Simulation summary

We ran DFT-r2SCAN on Ca₂BiInO₆ (R-3, no. 148) and found that its cell volume per atom is 13.6 Å3/atom.
When W₃Al₂Si₄ (C2, no. 5) is calculated with DFT-r2SCAN, the formation energy is -0.27 eV per atom.